Simulation summary

| crystal | space group | system | theory | remark | result |
|---|---|---|---|---|---|
| zincblende GaP | - | Cl on the P site, total spin moment of 1 μB in the +1 charge state and 0 μB in the 0 charge state | DD-r2SCAN | one charge is never the lowest (negative U); from an extrapolated curve; such values missed their lab check | relaxation energy (charge +1, from the geometry of charge 0) 1.41 eV |
| the reaction (CH3)2NNH2* → CH3N(CH2)NH2* + H* on Mo(110) precovered with 2.7 CH2CHCH2 per nm² | - | 1.12 nm² cell | rev-vdW-DF2 | this method missed its lab check on clean surfaces' barriers; any barrier to entering the layer is left out | energy of the transition state relative to the gas-phase reactant -0.59 eV |
| V_O containing one H in amorphous In_3Si_1Zn_2O_x | - | - | HSE06 hybrid DFT | a learned potential made the glass; not checked against measurements; the RPA puts such levels lower in energy; some of its traps are shallow in r2SCAN, and may ionise in a larger cell; at some sites another trap is over 1 eV lower | standard deviation over sites of the transition level (+1/-1) 0.22 eV; standard deviation over sites of the transition level (+1/-1, after any downhill hop at each charge) 0.20 eV |
| short-circuited Pt(111)/Hf0.5Zr0.5O2(111)/Pt(111) capacitor with the film in the ferroelectric Pca2_1 phase | - | 6 cation planes thick, ordered alloy, fcc Pt strained to fit the film, abrupt single-domain model, polarization counted from cubic fluorite, with 1/2 O added for each outermost cation at its top interface, polarized away from the top interface | LDA on r2SCAN+rVV10 geometries | not checked against measurements; an electrode reconstructed | out-of-plane electric field in the film (negative if it opposes the polarization) -4.7 MV/cm |
| alpha-cristobalite SiO2 (101) surface carrying 4.9 × 10¹⁴ single silanols/cm² | - | band of the skeletal bend at N bonded to two C, Hf and N (mixed with the skeletal bend at Hf bonded to two Cl, two N and two O; 2 modes per cell) at the reacting site after the step O-HfCl3* + Me2NNH2 → O-HfCl2(NHNMe2)* + HCl (earlier: HfCl4 binds at O-H and loses Cl as HCl), computational cell 1.6 nm² in area | r2SCAN+rVV10 | such values missed their lab check in r2SCAN+rVV10; the product may have lower forms | harmonic wavenumber (intensity-weighted mean) 483 cm-1; harmonic wavenumber with D in place of H 433 cm-1 |
| diamond cubic Si | - | substitutional Sb neighboring substitutional S, charge +1, C3v symmetry, atom: the defect's S, with 3 Si as neighbours | RPBE at r2SCAN's lattice | - | single-atom (Einstein) wavenumber (stiffest axis, with all other atoms held, 64-site cell, one k-point) 298 cm-1 |
| Si DB with Si_2O backbonding near the Al2O3/Si(001) interface | - | 0.6 Å into the Si from interface 1, the upper (001) face of Si against Al2O3, total charge -1, reaction: Si-H + H in a bond of the channel → bare Si + H2 | HSE06 hybrid DFT | one path at one site in one model; the bonds that change differ from those named; this method missed its lab check | forward barrier 1.18 eV; reverse barrier 1.05 eV; reaction energy (final less initial state) 0.13 eV |
| hexagonal AuSn(0001) | No. 194 | NiAs-type, 16.8 Å thick, relaxed p(1×1) cell, d(cut) = 1.40 Å, Sn termination opposite Au termination, Au side, Au at 2.21 Å below the surface-most atom | r2SCAN meta-GGA | the clean faces are a reconstruction, which may need heat to form | outward displacement from the bulk site 0.03 Å; lateral displacement from the bulk site 0.00 Å; Bader charge -0.42 e; shortest Au-Au distance 2.834 Å |
| OH⁻-mediated Y–O bond scission in the Y2O3 model cluster Y(OH)2(H2O)-OY(OH)2(H2O) in water | - | 3 additional explicit water molecules, 1 M etchant, hydrolysis | LC-ωPBE-D3(BJ)/SMD//B3LYP-D4 | this method missed its lab check; includes the metal's uptake of water; the metal may hold too few waters; forms with a further bridge, which can be much lower, were left out | Gibbs energy of the product complex relative to the separated reactants (25 °C) -39.8 kJ/mol |
| monoclinic HfO2 | P21/c | C on O's site next to Ta on Hf's site, charge 0, spin 1/2, on the O site with 4 Hf at a mean 2.20 Å, about C1 symmetry, nucleus: Ta with 6 O at 1.96 to 2.26 Å and 1 C at 2.03 Å, part of the defect, 2.03 Å from the atom with the most spin | DD-PBE0 on HSE06 geometries | transition-metal guests' couplings missed their lab check; this charge is never the stable one; the isotropic part lacks core polarization | axial ¹⁸¹Ta hyperfine coupling b (A∥ = a + 2b) 3.87 MHz |
| ordered Hf0.5Zr0.5O2 | No. 7 | C on the O site neighboring C on the O site, polar orthorhombic phase, Hf and Zr in alternate (001) planes, charge -1, spin 1/2, on the O site with 2 Hf and 2 Zr at a mean 2.19 Å and the O site with 2 Hf and 2 Zr at a mean 2.19 Å, about C1 symmetry, nucleus: Zr with 6 O at 2.04 to 2.76 Å and 2 C at 2.17 to 2.21 Å, 2.21 Å from the atom with the most spin | PBEsol on HSE06 geometries | hardly checked against measurements for such a metal; this charge is never the stable one; the isotropic part lacks core polarization | axial ⁹¹Zr hyperfine coupling b (A∥ = a + 2b) 1.04 MHz |
| amorphous 1:3:6 indium-gallium-zinc oxide | - | Zn atom (bonded to 4 O; 3.49 Å from the defect) at an O vacancy (charge 0; the missing O was bonded to 1 Ga and 3 Zn; nearest metals Zn at 1.5 Å, Ga at 1.6 Å, Zn at 2.0 Å, Zn at 2.7 Å and Zn at 3.5 Å) | r2SCAN meta-GGA | such values missed their lab check; a learned potential made the glass | quadrupole coupling C_Q of ⁶⁷Zn 24.1 MHz; field-gradient asymmetry η 0.72 |
| α-quartz GeO2 | - | H interstitial defect neighboring Al on the Ge site, charge +1, spin 1/2, about C1 symmetry, nucleus: O with 1 Al at 1.69 Å and 1 Ge at 1.73 Å, 2.8 Å from the atom with the most spin | PBEsol on HSE06 geometries | HSE06, which gave the structure, may spread the hole too far | isotropic ¹⁷O hyperfine coupling a -3.01 MHz; axial ¹⁷O hyperfine coupling b (A∥ = a + 2b) -16.5 MHz; quadrupole coupling eQVzz/h of ¹⁷O -4.94 MHz; net spin on the atom (in its Voronoi cell) 0.109 electrons |
| the transition state of the gas-phase protolysis WCl5 + PH3 → W(PH2)Cl4 + HCl | - | doublet path | ωB97X-D3(BJ) | - | magnitude of the imaginary frequency 703 cm-1; total Hirshfeld charge on the first reactant's atoms -0.12 e; net spin population on the first reactant's atoms 1.01 |
| NH* + O* → OH* + N* step on the Al/Ru-terminated (110) facet of RuAl | - | - | harmonic transition-state theory on rev-vdW-DF2 | this method missed its lab check on barriers | log10 of the forward rate constant in s⁻¹ (200 °C, per site at unit coverages) -0.4; log10 of the forward rate constant in s⁻¹ (300 °C, per site at unit coverages) 2.0; log10 of the forward rate constant in s⁻¹ (400 °C, per site at unit coverages) 3.7; log10 of the backward rate constant in s⁻¹ (300 °C, per site at unit coverages) 5.1 |
| gas-phase proton-transfer reaction AlH(C2H5)2 + H2 → AlH2(C2H5) + C2H6 | - | - | ωB97X-D3(BJ) | - | activation entropy at 298 K and 1 bar (from separated reactants, singlet path) -125.8 J/(mol K); zero-point contribution to the activation enthalpy (from separated reactants, singlet path) 15.3 kJ/mol |
| interstitial H near the interface of amorphous La2O3 on amorphous SiO2 | - | 4.0 Å into the amorphous La2O3 from interface 1, bonded to 1 O at charge +2, bonded to 2 La at charge -1 | HSE06 hybrid DFT | one site in one model; the glass itself may hold the carrier; not converged with the cell's size; its depth differs with its charge; this method missed its lab check; includes rebonding | vertical level above valence band of amorphous La2O3 (charge +2 to +1) 2.91 eV; relaxation energy after the vertical transition (charge +2 to +1) 2.15 eV; mass-weighted displacement ΔQ between the charge states (+2/+1) 17.5 amu^½ Å |
| Al(CH3)2Cl* on Al/Sc-terminated Al3Sc(111) precovered with 8.6 Cl*/nm² | - | slab area 1.16 × 10⁻¹⁴ cm² per cell | rev-vdW-DF2 | this method missed its lab check on clean surfaces; an adsorbed state may be short-lived; it binds differently on the clean surface | change in adsorption energy from the clean surface (positive if weaker) 1.05 eV |
| amorphous 3:1:2 indium-gallium-zinc oxide | - | O atom (bonded to 1 In, 1 Ga and 2 Zn; 2.67 Å from the defect) at an O vacancy (charge +2; the missing O was bonded to 2 In, 1 Ga and 1 Zn; nearest metals In at 1.9 Å, Ga at 2.0 Å, In at 2.6 Å, In at 2.9 Å and Zn at 3.2 Å) | r2SCAN meta-GGA | such values missed their lab check; a learned potential made the glass; includes a lasting rearrangement of the glass | quadrupole coupling C_Q of ¹⁷O -2.64 MHz; field-gradient asymmetry η 0.62 |
| reaction YCl3(g) + Si2Cl6(g) → Y(SiCl3)Cl2(g) + SiCl4(g) | - | - | transition-state theory with Eckart tunneling on PBE0-D3(BJ)//ωB97X-D3(BJ) | not checked against measurements | log10 of the rate constant in cm³ molecule⁻¹ s⁻¹ (100 °C, high-pressure limit) -23.2; log10 of the rate constant in cm³ molecule⁻¹ s⁻¹ (200 °C, high-pressure limit) -21.5; log10 of the rate constant in cm³ molecule⁻¹ s⁻¹ (300 °C, high-pressure limit) -20.4; log10 of the rate constant in cm³ molecule⁻¹ s⁻¹ (400 °C, high-pressure limit) -19.6 |
| formation of CHOH* and O* from HCOOH* on the Ru(0001) slab with Cp preadsorbed at a surface density of 1.9 nm⁻² | - | slab area 1.59 × 10⁻¹⁴ cm² per cell | r2SCAN+rVV10//rev-vdW-DF2 | the same calculation in rev-vdW-DF2 missed its lab check on clean surfaces' barriers; the clean surface's cell may differ in width | energy of the transition state less that on the clean surface, both relative to the gas 0.24 eV |
| rocksalt MgO | - | vacant Mg site neighboring Na on the Mg site, q = 0, S = 3/2, approximate Cs symmetry | HSE06 hybrid DFT | - | net spin on all the Mg atoms -0.04 electrons; net spin on all the Na atoms 0.00 electrons; net spin on all the O atoms 3.04 electrons |
| fluorite CaF2 | - | H interstitial defect neighboring a H interstitial defect, charge 0, D3d symmetry, local vibrational mode: the 2nd highest of 3, mainly a rattling of the whole H2 molecule, 2-fold degenerate | r2SCAN meta-GGA | - | share of the mode's kinetic energy (on the other of the defect's two H) 0.48; share of the mode's kinetic energy (on one of the defect's two H) 0.48 |
| O vacancy near the amorphous SiO2/β-Ga2O3(-201) interface | - | site with 3 Ga nearest neighbours, 3.8 Å into β-Ga2O3 from interface 2 | r2SCAN meta-GGA | one site in one model; the same calculation in HSE06 missed its lab check | effective correlation energy U (charge +1) -0.61 eV |